Simulation summary

Crystal	Case	Theory	Remark	C_Q(¹⁷O) [MHz]	Electric field gradient asymmetry parameter
amorphous 4:2:3 indium-gallium-zinc oxide	O atom (bonded to 1 In and 2 Ga; 2.94 Å from the defect) at an O vacancy holding one H (charge -1; as H on metal; the missing O was bonded to 2 In and 2 Zn; nearest metals In at 2.1 Å, Zn at 2.2 Å, Zn at 2.3 Å, In at 2.4 Å and In at 2.8 Å)	r2SCAN	such values missed their lab check; a learned potential made the glass; it may ionize in a larger cell; metals trap two of the electrons, and in HSE06 such forms are almost never as stable as charge +1	6.14	0.55